Computed values

HSE06+D3 gives Mo₇NbF₄₈ (Immm) a cell volume per atom of 18.3 A^3/atom.

DFT-r2SCAN predicts that gamma-tin(IV) nitride has a shear modulus of elasticity of 107 GPa and a Young modulus of 270 GPa. In experiments on it, the shear modulus is 64 GPa (γ, spinel, nanoindentation).

DFT-r2SCAN predicts that neutral V_{N} in InMg₂PN₄ (Pc) has a vacancy-induced change in total magnetic moment of 1 Bohr magnetons.

DFT-r2SCAN predicts that an isolated N impurity in Nb₅TaC₄ (C2/m) has a ΔH_sol(N on C site) of -2.39 eV, a heat of solution of nitrogen on the carbon sublattice at the solubility limit of 0.18 eV and a volume change per N atom substituting for C of -1.4 Å^3.